First-principles data

In₅N₄P [R3m] by DFT-r2SCAN → density of states within about 0.2 eV of the Fermi level 0.065 states/eV per atom
MnNi₅Ga₄ [P4/mmm], P = 20 GPa by DFT-r2SCAN → volume 10.9 Å³/atom
LiLuCl₄ [I4₁/a], under biaxial strain of +2.4% in the (100) plane by DFT-r2SCAN → energy relative to the unstrained cell 5.267 meV/atom, mean in-plane stress, positive in tension 1.690 GPa
YHfTaO₆ [P-31c] by PBE0 → volume 13.1 Å³/atom